{"formula": "a-SiO2 (4.1 OH/nm²)", "case": "reaction O-H* + Y(MeCp)3 → O-Y(MeCp)2* + MeCpH (Y(MeCp)3 = tris(methylcyclopentadienyl)yttrium) at a full inhibitor layer of (dimethylamino)trimethylsilane (bound by SiMe3(NMe2) + H* → SiC3H9* + C2H7N; 2.8 per nm²), 1.45 nm² surface unit cell", "xc": "optB88-vdW//r²SCAN+rVV10", "remark": "not checked against measurements; a product has no bond to the surface, and might desorb; a spectator ligand has slipped on or left its metal; one patch of a glass that a learned potential made; other bonds change too; the slab has a lower form", "reaction energy (from the separated reactants to the adsorbed products) [eV]": 1.48, "reaction energy (from the separated reactants to the separated products) [eV]": 2.04}
{"formula": "clean Ru(0001) surface", "case": "triethylaluminium adsorbed on a full inhibitor layer of butanethiol (bound by BuSH → C4H9S* + ½ H2; 5.7 per nm²), less one molecule per cell,, A = 1.57 nm², P = 10 Pa", "xc": "transition-state theory on rev-vdW-DF2//r²SCAN+rVV10", "remark": "not checked against measurements; with estimated vibrations", "log10 of the equilibrium fractional coverage by the intact molecule, ignoring reactions (250 °C)": -10.0}
{"formula": "bare TiN(100)", "case": "reaction [C3H3N2]* + Ru(EtCp)2 → EtCp* + [C3H3N2]Ru(EtCp)* (Ru(EtCp)2 = bis(ethylcyclopentadienyl)ruthenium) at a full inhibitor layer of imidazole (bound by imidazole → C3H3N2* + ½ H2; 3.9 per nm²), 1.78 nm² cell", "xc": "optB88-vdW//r²SCAN+rVV10", "remark": "not checked against measurements; other bonds change too", "reaction energy (from the separated reactants to the adsorbed products) [eV]": -0.70}
{"formula": "bare W(110)", "case": "reaction [C6H5N]H* + HfCp(OMe)3 → [C6H5N]Hf(C5H5)(OMe)2* + MeOH (HfCp(OMe)3 = (cyclopentadienyl)trimethoxohafnium) at a full inhibitor layer of aniline (bound by aniline → C6H6N* + ½ H2; 2.7 per nm²), 1.48 nm² cell, gas at 10 Pa", "xc": "transition-state theory on rev-vdW-DF2//r²SCAN+rVV10", "remark": "not checked against measurements; with estimated vibrations", "log10 of the net rate per site in s⁻¹, ignoring competing reactions (150 °C)": -9.3, "log10 of the net rate per site in s⁻¹, ignoring competing reactions (250 °C)": -9.0, "log10 of the net rate per site in s⁻¹, ignoring competing reactions (350 °C)": -8.7}
{"formula": "a-HfO2 (6.7 OH/nm²)", "case": "reaction [C6H4N3]* + HfCp(NMe2)3 → NMe2* + [C6H4N3]Hf(C5H5)(NMe2)2* (HfCp(NMe2)3 = (cyclopentadienyl)tris(dimethylamido)hafnium) at a full inhibitor layer of benzotriazole (bound by benzotriazole + OH* → C6H4N3* + H2O; 4.2 per nm²), 1.19 nm² surface unit cell", "xc": "rev-vdW-DF2//r²SCAN+rVV10", "remark": "not checked against measurements; a higher saddle may lie on the way; from a constrained structure, not a true saddle; one patch of a glass that a learned potential made", "transition-state energy (relative to the separated reactants) [eV]": 2.13, "activation barrier (from the adsorbed state) [eV]": 2.96}
{"formula": "clean Cu(111) surface", "case": "tricarbonyl(1,3-cyclohexadiene)ruthenium adsorbed on a full inhibitor layer of butanethiol (bound by BuSH → C4H9S* + ½ H2; 6.1 per nm²), less one molecule per cell,, 1.48 nm² surface unit cell", "xc": "transition-state theory on optB88-vdW//r²SCAN+rVV10", "remark": "not checked against measurements; with estimated vibrations", "log10 of the rate constant of molecular desorption in s⁻¹ (150 °C)": 9.9, "log10 of the rate constant of molecular desorption in s⁻¹ (250 °C)": 11.4, "log10 of the rate constant of molecular desorption in s⁻¹ (350 °C)": 12.5}